## triclinic BaB<sub>2</sub>SiS<sub>6</sub> in P1
DFT (PBEsol) results
elastic Debye temperature: 384.1 K

## monoclinic AlIn<sub>3</sub>N<sub>2</sub>Sb<sub>2</sub> in Pm
MACE-MPA-0 (machine-learned potential) results
elastic Debye temperature: 211.9 K

## Lu2Sc3AgSe8 in R3m
DFT (PBEsol) results
elastic Debye temperature: 184.6 K

## WAlO4 in P21/c
PET-OMAD-S (machine-learned potential) results
elastic Debye temperature: 601.4 K